{"formula": "silanol-terminated alpha-cristobalite SiO2 (101) surface, 4.9 OH nm⁻², all single silanols", "case": "etch step (*NH)3SiF + HF(g) + HF(g) → (*NH)2SiF2 + *NH2 + HF(g) (HF breaking the Si-N back bond, with a second HF as the proton's relay; NH in place of three of the site's O neighbours), 1.63 nm^2 surface supercell", "xc": "HSE06-D3(BJ)//r2SCAN+rVV10", "remark": "r2SCAN+rVV10 missed its lab check on barriers; a higher saddle may lie on the way; the saddle covers only a later part of the step", "ΔE‡ relative to the adsorbed state [eV]": 0.48, "transition-state energy relative to the separated reactants [eV]": -0.56}